Simulation summary

* one Br-for-Si substitution 1.5 Å deep in CoSi2(111) with Si termination: RPBE on rescaled rev-vdW-DF2 geometries (remark: the same calculation in rev-vdW-DF2 missed its lab check on pure metals; the thin clean slab is slightly more stable with its upper planes slid; metastable, as the impurity lies over 1 eV lower away from the site) substitution energy (Br taken from gaseous HBr minus ½ H2, Si returned to solid Si) 3.78 eV, segregation energy (from the like site 6.1 Å deep, negative if this site is favored) 0.07 eV
* Si in place of one Ti atom 1.0 Å below the Si-terminated C49-TiSi2(021) surface, axes a < c < b: r2SCAN+rVV10 on rescaled rev-vdW-DF2 geometries (remark: the same calculation in rev-vdW-DF2 missed its lab check on pure metals; the real surface would probably be partly covered by its own adatoms) substitution energy (Si taken from solid Si, Ti returned to solid Ti) 3.03 eV